DFT results

At the PBE+D3 level, the (112̄0) surface of rhombohedral LiGaAsI in R3m (10.4 Å thin film) (remark: doubtful: it includes the strain energy of another functional's geometry) shows a surface energy of 0.48 J/m².
According to DFT (PBE), the (001) surface of Mo3Ge2Si4 in C2/m (6.2 Å film) has a surface energy of 1.78 J/m².
At the DFT (PBE) level, the (010) surface of orthorhombic ordered Ga₀.₅Al₀.₅N in Pmc2₁ (10.9 Å thin film) (remark: doubtful: it includes the strain energy of another functional's geometry) shows a surface energy of 1.82 J/m².
At the DFT-LDA level, the (010) surface of monoclinic ordered ZrSi₀.₅Ge₀.₅ in P2₁/m (7.7 Å thin film) (remark: doubtful: it includes the strain energy of another functional's geometry) shows a surface energy of 2.02 J/m².